{"formula": "zinc platinum oxide (Zn2PtO4)", "sg": "Cmmm", "xc": "WC", "calculated energy band gap [eV]": 1.16}
{"formula": "Fe3Ga", "sg": "Immm", "case": "+2% uniaxial strain along [010]", "xc": "DFT (LDA)", "calculated energy band gap [eV]": 0.00}